DFT results

Al₁₀Mn₂Zr (Cmcm, orthorhombic) | r2SCAN meta-GGA | largest spin magnetic moment in an atom-centered sphere 2.13 Bohr magnetons | energy by which the best altermagnetic configuration is favored over the best non-altermagnetic one -32 meV per magnetic atom
Nb₃RhS₆ (P1̄, triclinic) | r2SCAN meta-GGA | ρλ product along the least favorable axis 95.0 ×10⁻¹⁶ Ω m²
AlVHf (Imma, orthorhombic) | r2SCAN meta-GGA | hafnium electric field gradient (Vzz) -8.94 ×10²¹ V/m² | electric field gradient asymmetry η at the hafnium nucleus 0.18 | magnitude of the Hf quadrupole coupling constant 728 MHz | highest Hf NQR frequency 156 MHz | vanadium electric field gradient (Vzz) -1.48 ×10²¹ V/m² | electric field gradient asymmetry η at the vanadium nucleus 0.11
Mn₃Co₃S₈ (R3̄m, rhombohedral) | r2SCAN meta-GGA | E_form -0.72 eV/atom
Li4MnGeO6 (C2) | HSE06 hybrid DFT | calculated minimum vertical gap between the valence and conduction bands 4.50 eV
IrBaSb₂ (Cmcm, orthorhombic) | r2SCAN+rVV10 | Fermi-level DOS including spin-orbit effects 0.38 per eV per atom
NaBaRhH6 (F-43m) | r2SCAN shifted to the HSE06 gap | long-wavelength index of refraction 1.92 | electronic contribution to the dielectric constant 3.68 | n at 589 nm 1.97 | reciprocal dispersive power 24 | threshold energy for direct absorption of 1 per micrometer 4.57 eV | calculated optical absorption onset relative to Eg 0.20 eV
C₉H₁₂ClN₃O₃Zn (P1̄, triclinic) | r2SCAN+rVV10 | mean N Bader volume 14.0 Å3 | mean H Bader volume 5.2 Å3 | mean Zn Bader volume 10.6 Å3 | mean C Bader volume 9.5 Å3 | mean O Bader volume 15.0 Å3 | mean Cl Bader volume 32.3 Å3
HfCu₂Te₃ (C2/m, monoclinic) | r2SCAN meta-GGA | average net Bader charge per Cu atom 0.12 e | average net Bader charge per Hf atom 1.77 e | average net Bader charge per Te atom -0.67 e
AlGaAg₅ (Cmcm, orthorhombic) | r2SCAN meta-GGA | plasma frequency ωp 5.87 eV | root-mean-square Fermi velocity 9.77 ×10⁵ m/s | product of resistivity and mean free path 14.9 ×10⁻¹⁶ Ω m² | min. plasma freq. 4.81 eV | maximum plasma frequency 6.37 eV | figure of merit ρλ along the optimal transport axis 12.7 ×10⁻¹⁶ Ω m²
RuAg₃Cl₈ (C222, orthorhombic) | r2SCAN+rVV10 | calculated E_gap 0.00 eV
SnCd₂Cs₃Cl₉ (P3̄m1, trigonal) | r2SCAN+rVV10 | in-plane (ab) hole effective mass 0.71 m_e | hole effective mass along the c axis 1.0 m_e